LDA gives Si-site B (site 3 of 3) in ordered Sn0.2Si0.3Ge0.5 [Cm, No. 8] (1 in 9) a computed gap between filled and empty levels of 0.000 eV. BLYP gives a neutral N vacancy defect (next to 3 Al and 1 Sc) in ordered Sc0.5Al0.5N [P3m1, No. 156] (36-atom cell) a net spin moment of the cell of 0.999 μB and a largest spin moment on one atom of 0.173 μB. PBEsol predicts that Ti3Co2NiSi3 [Amm2] has an energy of formation of -0.85 eV/atom. PBE predicts that the (100) polar orthorhombic ZrO2 surface (13.3 Å film) has a mean distance to the nearest neighbour of 2.028 Å, a distance between the film's outermost nuclei of 12.83 Å and a shortest distance between two atoms of 1.992 Å. PET-OMAD-S (machine-learned potential) gives the (001) rock-salt TiC surface [Fm-3m, No. 225] (13.0 Å film) a surface energy of 1.96 J/m2. When TiC (Fm-3m) is measured, the mean surface energy is 1.19 J/m² (face). SevenNet-0 (machine-learned potential) predicts that neutral Se on the S site (site 2 of 2) in ordered MgS0.5Se0.5 [R3m, No. 160] (32-atom cell, from the pure elements) has a defect formation energy of 0.30 eV. PBEsol predicts that the (100) Pb4TeSSe2 surface [I4/mmm, No. 139] (12.3 Å film) has an electron affinity of 3.68 eV. r²SCAN gives a neutral Si vacancy defect in ordered Ge0.75Si0.25 [P-6m2, No. 187] (32-atom cell) a mean outward shift of the defect site's first shell of neighbours of -0.049 Å and a largest shift of a host atom of 0.421 Å. HSEsol predicts that TiZrPb2O6 [P4mm, No. 99] has a computed band gap of 3.67 eV. PBEsol predicts that a sheet of Mo2Te3Se (remark: doubtful) has a work function of 4.42 eV. PBEsol gives the (001) Ge6Si surface [C2/m, No. 12] (9.2 Å film, hydrogen-capped) an ionization energy of 4.36 eV. PBEsol gives hexagonal antiperovskite Ba3LiN a density of states within about 0.4 eV of the Fermi level of 0.826 states/eV per atom. PBEsol predicts that Al2Ga2InAsSb4 [C2, No. 5] has an energy of formation of -0.13 eV/atom. HSE06@PBE predicts that a neutral O vacancy (site 1 of 4) in Te6O11Br2 [Cmcm] (38-atom cell) has a computed widest gap near the Fermi level of 2.616 eV and a computed gap between filled and empty levels of 2.616 eV. r2SCAN+rVV10 predicts that Te-site Se in ZrWS2Te2 [P-6m2, No. 187] (1 in 8) has a density of states within about 0.4 eV of the Fermi level of 0.463 states/eV per atom. HSE06 gives a neutral S vacancy (site 1 of 5) in a sheet of In2Ga4SeS5 (36-atom cell) (remark: doubtful) an ionization energy of 5.77 eV. PBE gives a (10-10) film of TaNb2N3 (about 7 Å thick ({11-20} on the underlying hexagonal axes), with C for the outermost N) a mean distance to the nearest neighbour of 2.153 Å, a height between the outermost atoms of 5.821 Å and a distance from a replaced site to the nearest atom of the rest of the film of 2.052 Å. PBEsol predicts that the (0001) GaInO3 surface [R-3, No. 148] (18.8 Å film) has a computed band gap of 1.66 eV. Measurements on bulk GaInO3 (β-Ga2O3 type, C2/m) find a band gap of 3.3 eV (approximate). revTPSS predicts that a neutral Zr vacancy defect in ordered Zr0.5Ti0.5O2 [I-4m2, No. 119] (under -1% of biaxial strain in the (001) plane, 30-atom cell) has a net spin moment of the cell of 4 μB and a largest spin moment on one atom of 0.904 μB. PBE predicts that In4AgNiCo5Pd [Pmm2, No. 25] has a density of 8.304 g/cm³, a mean distance to the nearest neighbour of 2.566 Å, a lattice constant a of 4.520 Å, a lattice constant b of 5.089 Å, a lattice constant c of 8.927 Å and a mean distance from Ni to its 10 nearest neighbours of 2.594 Å. PET-OMat-S (machine-learned potential) predicts that Fe4Pt5Ni7 [Cmm2] has a shear modulus (Hill average) of 91.55 GPa and a Young's modulus (Hill average) of 224.5 GPa. PBE predicts that neutral As on the In site in GaInPAs [R3m, No. 160] (28-atom cell, from the pure elements) has a defect formation energy of 1.69 eV. MACE-MPA-0 (machine-learned potential) gives a 2D sheet of Cr4O4Br3Cl an energy of mixing from CrOBr and CrOCl as such sheets of 0.408 meV/atom. PBE gives neutral As on the Ga site in GaInSbAs [P3m1, No. 156] (36-atom cell) (remark: doubtful) a net spin moment of the cell of 0.229 μB and a largest spin moment on one atom of 0.016 μB. PBEsol gives neutral Pt on the Al site in AlPt5P [P4/mmm, No. 123] (28-atom cell) a density of states within about 0.4 eV of the Fermi level of 0.421 states/eV per atom. rev-vdW-DF2 predicts that Ta6S6AsSe5 [Cm, No. 8] (far pair) has a density of states within about 0.4 eV of the Fermi level of 0.670 states/eV per atom. HSEsol predicts that β-V2Zn2O7 has a computed band gap of 3.28 eV. PBEsol gives Zn-site Ag (next to 3 Se and 1 Te) in ordered ZnSe0.5Te0.5 [P3m1, No. 156] (1 in 18) a substitution energy of 1.21 eV. PBE gives the (110) Al2PtRh surface [P4/mmm, No. 123] (8.8 Å film) a surface energy of 1.14 J/m2. PBE predicts that the (001) rock-salt NbC surface (6.7 Å film) has a density of states within about 0.2 eV of the Fermi level of 0.411 states/eV per atom. PET-MAD-S 1.6 (machine-learned potential) predicts that CaZnSnSe4 [Aem2] has an elastic Debye temperature of 202.9 K. RPBE predicts that the (001) Al3Ag2 surface [C2/m, No. 12] (5.0 Å film) (remark: doubtful: it includes the strain energy of another functional's geometry) has a surface energy of 0.85 J/m2.